DFT results

r²SCAN with HSE06 band edges gives IrO₂ on top of InGaP₂(001) (remark: this method failed a lab check: a barrier's change between two contacts on one III–V crystal; this method failed a lab check: a barrier's change between two nitrides or other such compounds on Si or Ge) a Schottky barrier height for electrons of 0.956 eV and a Schottky barrier height for holes of 0.778 eV. r²SCAN+rVV10 with HSE06 band edges gives a film of LaRh₂(110) on AlGaN₂(100) [wurtzite (11-20)] (remark: this method failed a lab check: a barrier's change between two metals on one substrate) a Schottky barrier height for electrons of 2.11 eV and a Schottky barrier height for holes of 2.28 eV. r²SCAN+rVV10 with HSE06 band edges predicts that a film of TiC(100) on SiSe₂(010) (remark: this method failed a lab check: a barrier's change between two metals on one substrate) has a Schottky barrier height for electrons of 0.441 eV and a Schottky barrier height for holes of 2.22 eV. r²SCAN with hybrid band edges gives amorphous Sc1O1.29N0.14 on 4H-SiC (remark: a learned potential made the glass; this method failed a lab check: barrier for electrons) an electron barrier height of 0.422 eV.